Calculations on CuNpTe₂ in P2₁/c, No. 14 with LDA yield a formation energy of -0.22 eV per atom.

With GGA-PBEsol, we obtain for NiAu₃W in C2/c, No. 15 a formation energy of 0.27 eV per atom.

With GGA-PBEsol, we obtain for SnFe₅ in Cmmm, No. 65 (in the unit cell of Fe₅Ge) (remark: doubtful: it relaxed to a cell whose proportions differ from the given one's by over 8%) a density of states within about 0.2 eV of the Fermi level of 0.869 states/eV per atom, a spin polarisation near the Fermi level of 1.12 % and a largest spin moment on one atom of 2.189 μB.

With PET-OMAD-S (machine-learned potential), we obtain for BiHgLi in Cmcm, No. 63 (remark: doubtful: it includes the strain energy of another functional's geometry) a formation energy of -0.22 eV per atom.

Calculations on IrBO₃ in R3̄c, No. 167 with TM yield a volume of 9.3 Å³ per atom.

With r²SCAN, we obtain for ordered ScAs₀.₅Sb₀.₅ in R3̄m, No. 166 (P2/m-ordered, unlike-pair fraction 50%) a volume of 22.9 Å³ per atom.

With SG4, we obtain for Mg2TiCd in P4/mmm a volume of 19.3 Å³ per atom.

In experiments on unstrained Bi2Te3 (R-3m), the smallest direct gap is 0.18 eV and the hole mass is 0.2 m_e (300 K). Calculations on rhombohedral Bi₂Te₃ (+2.4% uniaxial deformation along [0001]) with HISS yield a computed smallest direct gap of 1.133 eV and a hole mass (harmonic mean over directions) of 0.250 m_e.

Calculations on TiRh in P4/mmm (+1.5% shear strain between [100] and [001]) with MACE-MPA-0 (machine-learned potential) yield an energy relative to the unstrained cell of 0.501 meV/atom and a shear stress of 0.717 GPa.

With r²SCAN, we obtain for Ga₂In₂B₄AsP₇ in P1, No. 1 (P1-ordered, unlike-pair fraction 32%) (remark: doubtful: a label or description may not fit the structure that was computed) a formation energy of -0.20 eV per atom.

With HSE06, we obtain for Sc6AlGaO2 in Fmmm (-1.5% uniaxial strain along [010], other dimensions held) a computed band gap of 0.00 eV.

With r²SCAN, we obtain for CuZn2Ge in P63/mmc a density of 7.335 g/cm³, a mean distance to the nearest neighbour of 2.489 Å, a lattice constant a of 4.181 Å, a lattice constant c of 7.982 Å and a mean distance from the Cu site to its 11 nearest neighbours of 2.654 Å.